| Crystal | Symmetry | System | Functional | Remark | Result |
|---|---|---|---|---|---|
| ordered PbS<sub>0.125</sub>Se<sub>0.5</sub>Te<sub>0.375</sub> | P3m1 | - | GGA-PBE | - | ΔE<sub>f</sub> -0.40 eV/atom |
| Mg<sub>2</sub>TiGeO<sub>6</sub> | R3 | - | GGA-PBE | - | CBM effective mass 1.36 m_e |
| Hf<sub>2</sub>VRh | I4<sub>1</sub>/amd | - | MACE-MPA-0 (machine-learned potential) | - | ΔE<sub>f</sub> -0.44 eV/atom |
| YMo<sub>4</sub>N<sub>5</sub> | P4/mmm | +3% uniaxial strain along [001], other dimensions held | GGA-PBEsol | - | electronic density of states near the Fermi level (within about 0.2 eV) 0.767 states/eV per atom; total energy per atom referenced to zero strain 13.40 meV/atom; uniaxial stress σ (positive in tension) 8.328 GPa |
| In<sub>4</sub>O<sub>3</sub> | P2<sub>1</sub>/m | - | r2SCAN+rVV10 | - | electronic density of states near the Fermi level (within about 0.4 eV) 0.064 states/eV per atom |
| defect chalcopyrite mercury gallium selenide | - | +0.75% uniaxial strain along [001] | GGA-PBE | - | CBM effective mass 0.11 m_e |
| YBi2 | Cmce | - | GGA-PBEsol | - | electronic density of states near the Fermi level (within about 0.4 eV) 0.427 states/eV per atom |
| CsRbSnI6 | F-43m | - | PET-OMat-S (machine-learned potential) | without LO-TO splitting | highest optical phonon frequency at Γ 150 1/cm |